DFT results

Calculations on orthorhombic Ga2AlPBi2 (Imm2) with DFT (PBEsol) (remark: metallic, and in good metals electrons carry most of the heat; the lattice part leaves out scattering by electrons, so may be too high) yield a lowest optical phonon at the zone centre (negative if imaginary) of 30.54 cm⁻¹, a mean lattice thermal conductivity at 300 K of 6.557 W/(m K) and a mean lattice thermal conductivity at 300 K with a single isotope of each element of 6.579 W/(m K). Calculations on rhombohedral NaGaIn2I6 (R-3) with DFT (r2SCAN) yield a lowest optical phonon at the zone centre (negative if imaginary) of 34.31 cm⁻¹. Calculations on cubic Ba2RuZnO6 (Fm-3m) (-1% uniaxial deformation along [111]) with DFT (r2SCAN) (remark: not the ground state) yield a lowest optical phonon at the zone centre (negative if imaginary) of 120.1 cm⁻¹. Calculations on rhombohedral CaMgSe2 (R3m) with DFT (r2SCAN) yield a lowest optical phonon at the zone centre (negative if imaginary) of 102.4 cm⁻¹, a mean lattice thermal conductivity at 300 K of 4.072 W/(m K), a lattice thermal conductivity across the c axis at 300 K of 3.952 W/(m K), a lattice thermal conductivity along the c axis at 300 K of 4.311 W/(m K) and a mean lattice thermal conductivity at 300 K with a single isotope of each element of 4.195 W/(m K).